- S vacancy near the interface of a-Al₂O₃ on ML MoS₂, in monolayer MoS₂, 1.5 Å from interface 1, coordinated by 3 Mo: TASK (remark: one site in one model; a broken-symmetry spin state; the same calculation in HSE06 missed its lab check) CTL (0/-1) referenced to the VBM of single-layer MoS₂ 1.44 eV
- O vacancy near the interface of a-HfO₂ on ML MoS₂, 4-coordinated site (all Hf) in amorphous HfO₂, 3.0 Å away from interface 2: r2SCAN+rVV10 (remark: one site in one model; one charge is only metastable; a lower electronic state wasn't relaxed; the same calculation in HSE06 missed its lab check) CTL (+1/0) referenced to the VBM of single-layer MoS₂ 2.32 eV